Simulation summary

MgGeF6 (R-3) was studied in r2SCAN, where its high-frequency dielectric constant equals 2.00, its lattice contribution to the static dielectric constant equals 2.71, its refractive index equals 1.41, its refractive index anisotropy (Δn) equals 0.002, its normal-incidence reflectance below the band gap equals 0.029 and its α<sub>el</sub> equals 5.67 Å³ per formula unit. Within HSE06, DyAl3(BO3)4 (R32) is found to have a high-frequency dielectric constant of 3.02, a refractive index of 1.74, a refractive index anisotropy (Δn) of 0.073, a normal-incidence reflectance below the band gap of 0.073 and an α<sub>el</sub> of 17.2 Å³ per formula unit. Be2C (Fm-3m) was studied in r2SCAN, where its high-frequency dielectric constant equals 6.56, its lattice contribution to the static dielectric constant equals 7.94, its refractive index equals 2.56, its refractive index anisotropy (Δn) equals 0.000, its normal-incidence reflectance below the band gap equals 0.192 and its α<sub>el</sub> equals 3.13 Å³ per formula unit. Experiment gives it a refractive index of 2.635. Within r2SCAN and HSE06, monoclinic Mn<sub>2</sub>Na<sub>2</sub>Se<sub>3</sub> (C2/c) is found to have a high-frequency dielectric constant of 4.62, a lattice contribution to the static dielectric constant of 3.89, a refractive index of 2.15, a refractive index anisotropy (Δn) of 0.088, a normal-incidence reflectance below the band gap of 0.133 and an α<sub>el</sub> of 22.1 Å³ per formula unit. Within r2SCAN, monoclinic LuYO<sub>4</sub> (Cm) is found to have a high-frequency dielectric constant of 3.92, a lattice contribution to the static dielectric constant of 7.05, a refractive index of 1.98, a refractive index anisotropy (Δn) of 0.153, a normal-incidence reflectance below the band gap of 0.108 and an α<sub>el</sub> of 8.83 Å³ per formula unit. Mg3InGaO6 (R3m) was studied in HSE06, where its high-frequency dielectric constant equals 3.19, its refractive index equals 1.79, its refractive index anisotropy (Δn) equals 0.052, its normal-incidence reflectance below the band gap equals 0.079 and its α<sub>el</sub> equals 13.0 Å³ per formula unit. Within HSE06, orthorhombic VSrOF<sub>5</sub> (Pbcm) is found to have a high-frequency dielectric constant of 2.45, a refractive index of 1.56, a refractive index anisotropy (Δn) of 0.006, a normal-incidence reflectance below the band gap of 0.048 and an α<sub>el</sub> of 8.37 Å³ per formula unit. Sr2NI (R-3m) was studied in HSE06, where its high-frequency dielectric constant equals 4.83, its refractive index equals 2.20, its refractive index anisotropy (Δn) equals 0.004, its normal-incidence reflectance below the band gap equals 0.140 and its α<sub>el</sub> equals 14.2 Å³ per formula unit. zircon-type ScAsO4 (I41/amd) was studied in r2SCAN, where its high-frequency dielectric constant equals 3.84, its lattice contribution to the static dielectric constant equals 8.86, its refractive index equals 1.96, its refractive index anisotropy (Δn) equals 0.145, its normal-incidence reflectance below the band gap equals 0.105 and its α<sub>el</sub> equals 8.03 Å³ per formula unit. trigonal Hf<sub>5</sub>K<sub>4</sub>O<sub>12</sub> (P-3m1) was studied in HSE06, where its high-frequency dielectric constant equals 3.49, its refractive index equals 1.87, its refractive index anisotropy (Δn) equals 0.013, its normal-incidence reflectance below the band gap equals 0.092 and its α<sub>el</sub> equals 32.5 Å³ per formula unit. O3-sodium chromite was studied in HSE06, where its high-frequency dielectric constant equals 3.80, its refractive index equals 1.95, its refractive index anisotropy (Δn) equals 0.334, its normal-incidence reflectance below the band gap equals 0.104 and its α<sub>el</sub> equals 4.68 Å³ per formula unit. RuAsO4 (I41md) was studied in PBEsol+U, where its high-frequency dielectric constant equals 8.54, its lattice contribution to the static dielectric constant equals 12.8, its refractive index equals 2.92, its refractive index anisotropy (Δn) equals 0.163, its normal-incidence reflectance below the band gap equals 0.240 and its α<sub>el</sub> equals 10.3 Å³ per formula unit. PdSb2F12 (P-1) was studied in r2SCAN and r2SCAN+rVV10, where its high-frequency dielectric constant equals 2.53, its lattice contribution to the static dielectric constant equals 1.99, its refractive index equals 1.59, its refractive index anisotropy (Δn) equals 0.137, its normal-incidence reflectance below the band gap equals 0.052 and its α<sub>el</sub> equals 16.5 Å³ per formula unit. triclinic SnP<sub>2</sub>O<sub>7</sub> (tin(IV) pyrophosphate) (P-1) was studied in r2SCAN, where its high-frequency dielectric constant equals 2.59, its lattice contribution to the static dielectric constant equals 3.15, its refractive index equals 1.61, its refractive index anisotropy (Δn) equals 0.018, its normal-incidence reflectance below the band gap equals 0.054 and its α<sub>el</sub> equals 11.2 Å³ per formula unit. Within r2SCAN, M'-type terbium tantalate is found to have a high-frequency dielectric constant of 4.33, a lattice contribution to the static dielectric constant of 11.1, a refractive index of 2.08, a refractive index anisotropy (Δn) of 0.094, a normal-incidence reflectance below the band gap of 0.123 and an α<sub>el</sub> of 9.31 Å³ per formula unit. rhombohedral Nb<sub>2</sub>O<sub>3</sub> (niobium(III) oxide) (R-3) was studied in r2SCAN, where its high-frequency dielectric constant equals 16.7, its lattice contribution to the static dielectric constant equals 9.81, its refractive index equals 4.08, its refractive index anisotropy (Δn) equals 1.510, its normal-incidence reflectance below the band gap equals 0.368 and its α<sub>el</sub> equals 13.7 Å³ per formula unit.